According to r2SCAN meta-GGA, O-deficient site (V_O) with 2 F added, close to the a-Al₂O₃/a-InGaZnO₄ interface (2.4 Å from interface 1 on the amorphous InGaZnO₄ side) (remark: one site in one model; a nearby site is lower; a lower state of another sort isn't counted; a lower structure may be missing; not checked against measurements) has a defect passivation energy, F₂ molecule reference, mid-gap Fermi level of amorphous InGaZnO₄ (negative = energy released) of -6.65 eV and a passivation energy, 2 HF in and H₂ out, exothermic < 0, Fermi level at amorphous InGaZnO₄ mid-gap of -1.02 eV. According to HSE06 hybrid DFT, a Ge dangling bond (backed by three O) with added F near the interface of nitrided GeO2 on Ge(001) (5.1 Å from interface 1 on the amorphous GeO₂ side) (remark: one site in one model; the defect moves or rebonds away from this site; the site was built around H, so may be tight; a lower structure may be missing; not checked against measurements) has a defect passivation energy with chemical potentials set by F₂ molecules (Fermi energy at Ge midgap, negative if exothermic) of -4.44 eV and an E(products) − E(reactants) for passivation by HF yielding 1/2 H₂, with ε_F at germanium midgap of -1.54 eV.